1. InGa7AsP7 (Pm), far pair: PBEsol (remark: doubtful: the cells may differ in a second way, such as a distortion that only some of them made, so their differences needn't come from the stated change) energy of the pair relative to the two isolated defects 0.087 eV
2. Sb12P2Se14Te7 (R3), far pair: HSEsol+SOC (remark: doubtful: it includes the strain energy of another functional's geometry) energy of the pair relative to the two isolated defects 0.089 eV
3. monoclinic Ba3CaRu2O8Cl (C2/m), near configuration: PET-OMat-S (machine-learned potential) energy of the pair relative to the two isolated defects -0.580 eV
4. tetragonal Ti4Ta4C7N (I-42m), middle pair: PBEsol (remark: doubtful) energy of the pair relative to the two isolated defects 0.144 eV
5. Ca5LaAg4Ga2 (I4mm), far pair: LDA (remark: doubtful: it includes the strain energy of another functional's geometry) energy of the pair relative to the two isolated defects -0.172 eV
6. tetragonal Ca9Ag18Cd2Ga16 (I4mm), near configuration: r2SCAN+SOC (remark: doubtful: it includes the strain energy of another functional's geometry) energy of the pair relative to the two isolated defects -0.053 eV
7. orthorhombic Ti4Ag2Al9Fe (Cmmm), middle pair: MACE-MPA-0 (machine-learned potential) energy of the pair relative to the two isolated defects -0.090 eV
8. monoclinic Zr7TaAu2C4As2 (Cm), near configuration: OFR2 (remark: doubtful: it includes the strain energy of another functional's geometry) energy of the pair relative to the two isolated defects 0.004 eV
9. monoclinic Na6P2SbSe7 (Cm), middle pair: SOGGA11 (remark: doubtful: it includes the strain energy of another functional's geometry) energy of the pair relative to the two isolated defects -0.161 eV
10. Y4IrSi7 (P-6m2), middle pair: OFR2 (remark: doubtful: it includes the strain energy of another functional's geometry) energy of the pair relative to the two isolated defects 0.862 eV
11. Sr2Ga6Al7Si (P1), middle pair: HSE06 (remark: doubtful: it includes the strain energy of another functional's geometry) energy of the pair relative to the two isolated defects -0.096 eV
12. monoclinic Sc8S4AsSe7 (C2), distant dopant pair: HSE06 (remark: doubtful: it includes the strain energy of another functional's geometry) energy of the pair relative to the two isolated defects -0.239 eV
13. Ta2PTe7I2 (P1), far pair: MS2 (remark: doubtful: it includes the strain energy of another functional's geometry) energy of the pair relative to the two isolated defects -0.466 eV
14. monoclinic Al11RhO18 (Cm), near configuration: r2SCAN energy of the pair relative to the two isolated defects 0.106 eV
15. Cd3Zn6Se3AsTe5 (P1), close pair: CHGNet 0.3.0 (machine-learned potential) energy of the pair relative to the two isolated defects 0.068 eV
16. tetragonal Ag25Ge2 (I4/mmm), middle pair: LDA (remark: doubtful: it includes the strain energy of another functional's geometry) energy of the pair relative to the two isolated defects 0.025 eV
17. orthorhombic V4SO7 (Imm2), near configuration: HSE06 (remark: doubtful: it includes the strain energy of another functional's geometry) energy of the pair relative to the two isolated defects 0.868 eV
18. rhombohedral W2Mo2Si6GeC9 (R3m), middle pair: PBEsol (remark: doubtful: the reference from which the result counts may be unsound) energy of the pair relative to the two isolated defects -2.425 eV
19. monoclinic Cd2Al7GeAs8S2 (Cm), distant dopant pair: r2SCAN+D3(BJ) (remark: doubtful: the reference from which the result counts may be unsound) energy of the pair relative to the two isolated defects -0.009 eV
20. Cd3Zn13Au2Se12Te6 (Cm), middle pair: r2SCAN+rVV10+SOC (remark: doubtful: it includes the strain energy of another functional's geometry) energy of the pair relative to the two isolated defects -0.176 eV
21. orthorhombic Ca6Mg3Cu10Au2Ga9 (C222), near configuration: vdW-DF2 (remark: doubtful: it includes the strain energy of another functional's geometry) energy of the pair relative to the two isolated defects -0.006 eV
22. Hf3ZrTiSe9Cl, sheet, close pair: HSE06 (remark: doubtful: it includes the strain energy of another functional's geometry) energy of the pair relative to the two isolated defects 0.099 eV
23. triclinic Ga3Al10Zn2P6As9 (P1), near configuration: PBEsol (remark: doubtful) energy of the pair relative to the two isolated defects 0.027 eV
24. orthorhombic BaSr5TiO8 (Immm), distant dopant pair: WC (remark: doubtful: it includes the strain energy of another functional's geometry) energy of the pair relative to the two isolated defects -0.056 eV
25. tetragonal Mn3Ir2Pt10Ga (P4mm), middle pair: HSEsol (remark: doubtful: it includes the strain energy of another functional's geometry) energy of the pair relative to the two isolated defects 0.204 eV
26. rhombohedral In2CdGa5Se6S2 (R3m), near configuration: r2SCAN+D4 (remark: doubtful: it includes the strain energy of another functional's geometry) energy of the pair relative to the two isolated defects -0.749 eV
27. Ni10Ag2ZnSb3 (Pmm2), far pair: HSE06 (remark: doubtful: it includes the strain energy of another functional's geometry) energy of the pair relative to the two isolated defects -0.703 eV
28. In2Al5GeSb6 (P1), middle pair: r2SCAN (remark: doubtful: the reference from which the result counts may be unsound) energy of the pair relative to the two isolated defects 0.145 eV
29. orthorhombic Hf6Zn5CoN2 (Ima2), middle pair: r2SCAN energy of the pair relative to the two isolated defects -0.115 eV
30. trigonal Ti12Al4C7P (P-3m1), middle pair: r2SCAN (remark: doubtful) energy of the pair relative to the two isolated defects 0.309 eV
31. monoclinic YMg7C8N16 (C2/m), near configuration: HISS (remark: doubtful: it includes the strain energy of another functional's geometry) energy of the pair relative to the two isolated defects -1.200 eV
32. HfIn7Bi8 (C2), close pair: r2SCAN (remark: doubtful: it includes the strain energy of another functional's geometry) energy of the pair relative to the two isolated defects 0.509 eV